First-principles data

a-GaZnO (Ga:Zn = 5:1), Ga atom (bonded to 5 O; 3.98 Å from the defect) at interstitial H (charge +1; as a hydroxyl; nearest metals Ga at 2.4 Å, Zn at 2.5 Å, Ga at 3.0 Å, Ga at 3.1 Å and Ga at 3.2 Å) / r2SCAN (remark: not checked against measurements; a learned potential made the glass; without the cell's charged background, about 0.2 eV higher per unit of positive charge; with the core hole its sign may differ) / Ga 1s binding energy shift without final-state effects, relative to the Ga average in the defect-free film: 0.05 eV / Ga 1s binding energy shift in the initial-state approximation, relative to the same atom without the defect: 0.05 eV